With SCAN, we obtain for tetragonal BiSc$_4$Sb$_3$Se$_4$ (I4mm) (remark: doubtful: it includes the strain energy of another functional's geometry) an alloy formation enthalpy from the P4/nmm parent compounds ScSbSe and ScBiSe of 2.750 meV per atom.